Au3Nb2Zr4C3 (space group C2/c, No. 15); r²SCAN; electronic density of states N(E_F) with SO coupling 0.56 per eV per atom
AgPt3Y4 (space group Pm, No. 6); r²SCAN; electronic density of states N(E_F) with SO coupling 0.56 per eV per atom
Mo3Te2Se2S2 (space group P3m1, No. 156); r2SCAN+rVV10; electronic density of states N(E_F) with SO coupling 0.08 per eV per atom
YbPSe4 (space group P-1, No. 2); r2SCAN+rVV10; electronic density of states N(E_F) with SO coupling 0.57 per eV per atom